{"compound": "CsBr3 (cesium tribromide)", "space_group": "R-3m", "method": "r2SCAN meta-GGA", "lowest optical phonon at the zone centre (negative if imaginary) [cm⁻¹]": 50.61, "mean electronic relative permittivity": 3.519, "long-wavelength refractive index (mean over directions)": 1.876, "birefringence (extraordinary less ordinary index)": 0.690}
{"compound": "hexagonal diamond silicon", "space_group": "P63/mmc", "system": "uniaxially strained by +0.5% along [0001]", "method": "GGA-PBEsol", "lowest optical phonon at the zone centre (negative if imaginary) [cm⁻¹]": 96.08, "mean lattice thermal conductivity at 300 K [W/(m K)]": 101.2, "lattice thermal conductivity across the c axis at 300 K [W/(m K)]": 104.5, "lattice thermal conductivity along the c axis at 300 K [W/(m K)]": 94.51, "mean lattice thermal conductivity at 300 K with a single isotope of each element [W/(m K)]": 106.0, "measured": "Si (Fd-3m): thermal conductivity 1.45 W/(cm K), or 145 W/(m K) (n-type); unstrained Si (Fd-3m): thermal conductivity 150 W/(m K) (bulk); unstrained Si (diamond, Fd-3m): thermal conductivity 1.5 W/(cm K)"}
{"compound": "VAu", "space_group": "P4/nmm", "method": "r2SCAN meta-GGA", "remark": "doubtful", "lowest optical phonon at the zone centre (negative if imaginary) [cm⁻¹]": 102.6}
{"compound": "FeRuRhGe", "space_group": "F-43m", "method": "vdW-DF2", "lowest optical phonon at the zone centre (negative if imaginary) [cm⁻¹]": 148.5}
{"compound": "ordered Ba0.75Ca0.25", "space_group": "Cmmm", "method": "PET-OMat-S (machine-learned potential)", "lowest optical phonon at the zone centre (negative if imaginary) [cm⁻¹]": 24.80}
{"compound": "CaAlSb", "space_group": "I4/mmm", "method": "GGA-PBEsol", "lowest optical phonon at the zone centre (negative if imaginary) [cm⁻¹]": 77.23}
{"compound": "Na2MgZnSTe2", "space_group": "Cm", "method": "GGA-PBEsol", "lowest optical phonon at the zone centre (negative if imaginary) [cm⁻¹]": 43.85, "mean electronic relative permittivity": 5.796, "long-wavelength refractive index (mean over directions)": 2.408}
{"compound": "ordered Ba0.5Ca0.5InAs0.5P0.5", "space_group": "C2/m", "method": "GGA-PBEsol", "lowest optical phonon at the zone centre (negative if imaginary) [cm⁻¹]": 46.26}